r²SCAN predicts that C1-structure CoSi2(100) with Si termination and one C adatom per simulation cell (lateral cell area of 113 Å²) (remark: the bare face reconstructs in this cell) has a mean Si-C bond length between added atoms and the substrate of 1.94 Å.